DFT results

At the LAK on r²SCAN geometries level, an O atom (bonded to 2 In, 1 Ga and 1 Zn; 3.40 Å from the defect) at interstitial H (charge +1; as a hydroxyl; nearest metals Ga at 2.3 Å, In at 2.8 Å, In at 2.9 Å, In at 3.2 Å and In at 3.3 Å) in reduced-density amorphous InGaZnO4 (ρ = 5.53 g cm⁻³) (remark: such values missed their lab check; a learned potential made the glass) shows a ¹⁷O quadrupole coupling constant (C_Q) of 3.59 MHz.